Relaxed structures from a DFT study of Al on Si's site next to Y on Zr's site in ZrSiO4 (I41/amd)

They can include metastable forms, forms that only their symmetry keeps from distorting, and reference structures, such as a clean host or a free molecule. Many lattices were held, and may come from another functional. Learned potentials proposed many of the starting structures, and made any amorphous part.

A supercell with the defect (1 Al, 120 O, 29 Si, 1 Y and 29 Zr atoms, charge -1, net moment 1 μB), relaxed in HSE06:
180
Lattice="-9.9342 3.3114 -8.982 3.3114 9.9342 8.982 9.9342 -3.3114 -8.982" pbc="T T T"
O -0.02 0.43 -16.799
Si -0.005 1.654 -15.726
O -1.221 1.677 -14.655
O 1.207 1.649 -14.645
Zr -3.313 1.679 -14.269
O 3.296 -0.439 -13.808
O -0.002 3.748 -13.145
Zr -0.01 1.65 -12.726
O -4.532 1.659 -12.308
O -2.096 1.656 -12.308
O 2.086 1.656 -12.304
O 2.091 4.958 -11.658
Zr 6.623 -1.64 -11.251
Si -3.314 1.668 -11.232
Si 3.309 1.654 -11.232
Zr -0.001 4.966 -11.235
O 0.012 0.44 -10.816
O -6.622 2.876 -10.809
O -0.005 2.87 -10.81
O 3.315 0.438 -10.154
O -3.311 2.885 -10.156
O 3.306 2.869 -10.151
O 3.31 7.056 -10.143
Si 0.002 1.65 -9.735
Si 6.616 1.659 -9.73
Zr -3.31 4.97 -9.735
Zr 3.312 4.961 -9.735
O 5.401 -1.621 -9.347
O 7.841 -1.613 -9.345
O -5.412 4.961 -9.312
O -1.221 4.973 -9.346
O 1.22 4.971 -9.348
O 5.403 4.976 -9.293
O -1.222 1.624 -8.667
O 1.224 1.629 -8.665
O 1.224 8.317 -8.683
O 5.402 1.66 -8.647
Si 6.62 -1.607 -8.279
Si 0 4.978 -8.264
Zr -3.311 1.655 -8.241
Zr 3.31 1.655 -8.235
Si -6.632 4.963 -8.238
Zr 3.314 8.268 -8.242
O 3.311 -0.443 -7.824
O -3.33 3.753 -7.825
O 3.328 3.75 -7.82
O -3.338 6.184 -7.828
O 3.331 6.183 -7.822
O 0 3.697 -7.27
O -0.001 6.235 -7.254
O 6.62 -0.408 -7.182
O -6.648 3.745 -7.164
O -6.64 6.182 -7.163
O 6.623 3.755 -7.142
O 6.622 6.197 -7.144
Zr -0.001 8.34 -6.807
Zr 0.001 1.639 -6.749
Zr 6.623 1.675 -6.735
Si -3.367 4.97 -6.742
Si 3.361 4.969 -6.737
O -2.1 1.648 -6.333
O 2.102 1.641 -6.328
O -4.535 1.665 -6.32
O 4.53 1.66 -6.315
O 8.719 1.653 -6.319
O -2.068 8.238 -6.298
O 2.066 8.236 -6.298
O -4.51 8.278 -6.318
O 4.508 8.28 -6.321
O -4.599 4.966 -5.686
O 4.59 4.969 -5.676
O 8.726 4.974 -5.655
O -2.194 4.983 -5.641
O 2.188 4.977 -5.637
Si -3.312 1.659 -5.251
Y -0.003 4.872 -5.269
Si 3.311 1.653 -5.241
Si 9.935 1.653 -5.242
Zr -6.641 4.963 -5.239
Zr 6.634 4.976 -5.229
Si -3.301 8.276 -5.23
Si 3.3 8.273 -5.232
O -0.002 9.605 -4.967
O 0.004 2.733 -4.856
O 0 7.133 -4.868
O 0.005 0.342 -4.796
O 6.618 0.46 -4.827
O 6.628 2.887 -4.815
O -6.619 7.052 -4.823
O 6.617 7.069 -4.82
O 3.309 0.435 -4.164
O -3.312 2.871 -4.166
O 3.313 2.866 -4.158
O 9.933 2.872 -4.167
O -3.289 9.503 -4.169
O 3.29 9.503 -4.174
O -3.316 7.067 -4.149
O 3.314 7.066 -4.147
Si 0.004 1.572 -3.744
Si 6.621 1.667 -3.744
Zr -3.307 4.978 -3.745
Zr 3.303 4.97 -3.743
Zr 9.942 4.969 -3.75
Si -6.617 8.264 -3.739
Si 6.614 8.283 -3.743
Al 0 8.487 -3.685
O -5.413 4.964 -3.328
O 5.409 4.969 -3.324
O 7.846 4.978 -3.317
O -1.257 4.981 -3.247
O 1.255 4.98 -3.247
O -1.213 1.621 -2.669
O 1.218 1.623 -2.662
O 5.405 1.661 -2.664
O 7.838 1.662 -2.673
O -5.41 8.276 -2.657
O 5.408 8.29 -2.661
O 7.84 8.278 -2.679
O -1.27 8.309 -2.56
O 1.271 8.313 -2.559
Zr 3.311 1.656 -2.248
Si 0 4.975 -2.229
Si 6.622 4.973 -2.247
Zr -3.289 8.279 -2.21
Zr 3.289 8.274 -2.213
O 3.327 3.738 -1.816
O -3.33 3.754 -1.827
O 9.931 3.76 -1.836
O -3.34 6.192 -1.811
O 3.341 6.181 -1.809
O 9.938 6.199 -1.848
O -3.319 10.38 -1.82
O 0.003 3.744 -1.157
O 6.625 3.756 -1.17
O 6.615 6.188 -1.168
O -0.009 10.391 -1.164
O 0.002 6.177 -1.129
Zr -0.001 1.657 -0.758
Si 9.934 4.984 -0.772
Zr 6.62 8.283 -0.76
Si 3.318 4.959 -0.745
Zr 0.002 8.273 -0.743
Si -3.313 11.595 -0.747
O 2.088 1.652 -0.335
O -2.094 8.279 -0.281
O 2.102 8.267 -0.279
O 4.541 8.274 -0.315
O -2.099 4.971 0.329
O 2.103 4.962 0.336
O 4.534 4.955 0.338
O 8.709 5.007 0.299
O -4.532 11.593 0.331
O -2.1 11.597 0.333
Zr 0.001 4.967 0.747
Zr 6.619 4.962 0.742
Si -3.318 8.286 0.769
Si 3.329 8.266 0.767
O 0.006 2.868 1.161
O 0.003 7.054 1.186
O 6.64 7.053 1.17
O 0.001 9.5 1.174
O 9.934 7.096 1.741
O 3.337 7.042 1.836
O 3.333 9.481 1.841
Zr 3.315 4.952 2.25
Si 0.007 8.28 2.247
Si 6.624 8.277 2.239
Zr -3.317 11.594 2.249
O 1.221 4.96 2.667
O 1.225 8.27 3.324
O 5.413 8.264 3.322
O 7.841 8.302 3.31
Zr 3.321 8.245 3.743
O 3.319 6.162 4.161
O 0.005 10.373 4.804
Zr 6.629 8.274 5.238
O 2.095 8.249 5.666
O 4.536 8.247 5.664
Si 3.316 8.265 6.736
O 3.322 9.486 7.809
